First-principles data

GLLB-SC run on Ga2SeTe2 in Cc finished: harmonic average of the effective mass of holes over crystal directions = 0.400 m₀
rev-vdW-DF2 run on tetragonal Cu2MoSe4 in P-42m finished: harmonic average of the effective mass of holes over crystal directions = 0.671 m₀